DFT-HSE06 predicts that a substitutional boron impurity complexed with a carbon interstitial in carbon (C) (space group Fd-3m, cubic) (charge 0, spin 1/2, about Cs symmetry, nucleus: C with 4 C at 1.49 to 1.55 Å, 3.41 Å from the atom with the most spin, mean of 2 alike) has a principal ¹³C hyperfine value (smallest in size) of 12.2 MHz, a principal ¹³C hyperfine value (middle in size) of 12.3 MHz, a principal ¹³C hyperfine value (largest in size) of 17.1 MHz and a core-polarization part of the isotropic ¹³C hyperfine coupling of -1.09 MHz.